r2SCAN+rVV10 predicts that AuO2 (space group Fmmm) (-1.5% biaxial strain in the (001) plane) has a longest distance from O to its first shell of neighbours of 1.952 Å and a strain normal to the (001) plane of 1.510 %. PBE predicts that MgSr2B2O6 (space group C2/m) (+1.5% biaxial strain parallel to (010)) has a longest distance from O to its first shell of neighbours of 1.399 Å and a strain normal to the (010) plane of -0.584 %. PBEsol gives ordered Al0.5Ga1.5O3 (space group Cm) (+1% biaxial strain parallel to (010)) a longest distance from O to its first shell of neighbours of 2.071 Å and a strain normal to the (010) plane of -0.535 %. PBEsol gives SnSi2O6 (space group C222) (+1.5% biaxial strain in the (001) plane) a longest distance from O to its first shell of neighbours of 1.633 Å and a strain normal to the (001) plane of -2.067 %. PBEsol gives PbPdCo2O4 (space group P2/m) (+0.75% uniaxial strain along [010]) a longest distance from O to its first shell of neighbours of 2.174 Å and a mean transverse strain of -0.190 %. PBEsol predicts that WGePbO6 (space group P2) (at a pressure of 0.5 GPa) has a longest distance from O to its first shell of neighbours of 1.832 Å and a change in volume of -6.323 %. LDA predicts that LiYS2O8 (space group Amm2) (at a pressure of 15 GPa) has a longest distance from O to its first shell of neighbours of 1.480 Å and a change in volume of -12.23 %. PBE predicts that MoCrO4 (space group Cmm2) (+2% uniaxial strain along [100]) has a longest distance from O to its first shell of neighbours of 2.005 Å and a mean transverse strain of -0.441 %. PBE gives ZnCdSn4O6 (space group Cm) (+0.75% biaxial strain in the (010) plane) a longest distance from O to its first shell of neighbours of 2.341 Å and a strain normal to the (010) plane of -0.109 %. rev-vdW-DF2 gives WO2Br2 (space group Pmma) a longest distance from O to its first shell of neighbours of 1.898 Å. PBE gives Sr2ZrHfO6 (space group Amm2) (at 6 GPa) a longest distance from O to its first shell of neighbours of 2.080 Å and a change in volume of -3.647 %. PBEsol gives ordered Zr0.5Ti0.5O2 (space group Cm) (+2% biaxial strain parallel to (001)) a longest distance from O to its first shell of neighbours of 2.451 Å and a strain normal to the (001) plane of -1.670 %.